Calculated properties

With PBEsol, we obtain for the (001) surface of Ti2NbSn in Cmcm (9.4 Å film) a DOS near EF (about ±0.2 eV) of 1.118 states/eV per atom.
Calculations on the (110) facet of Hf3RuPd2 in P4/mmm (film thickness 9.0 Å) with r2SCAN+SOC yield a DOS near EF (about ±0.2 eV) of 0.672 states/eV per atom.
Calculations on the (001) facet of AuHf in P4/nmm (film thickness 18.8 Å) with LDA yield a DOS near EF (about ±0.2 eV) of 0.600 states/eV per atom.
With r2SCAN, we obtain for the (110) facet of tetrataenite (FeNi) (film thickness 7.0 Å) a DOS near EF (about ±0.2 eV) of 0.927 states/eV per atom, a spin polarization near EF of -68.26 % and a maximum local spin moment of 3.135 μB.
With PBEsol, we obtain for Ti2IrSi2 in C2/m a DOS near EF (about ±0.2 eV) of 0.672 states/eV per atom, a VRH shear modulus G of 87.74 GPa, a Young's modulus (Voigt–Reuss–Hill average) of 226.6 GPa, a νH of 0.291, a longitudinal wave velocity of the polycrystalline aggregate of 6.197 km s⁻¹ and a polycrystalline transverse sound velocity of 3.361 km s⁻¹.
Calculations on the (101) facet of VMo in P4/nmm (film thickness 10.9 Å) with PBEsol yield a DOS near EF (about ±0.2 eV) of 0.942 states/eV per atom.
With r2SCAN, we obtain for a (101) film of Au2In (about 9 Å thick) (remark: doubtful) a DOS near EF (about ±0.2 eV) of 0.349 states/eV per atom.
With r2SCAN, we obtain for the (100) facet of CrB-type VB (film thickness 9.0 Å) a DOS near EF (about ±0.2 eV) of 0.601 states/eV per atom.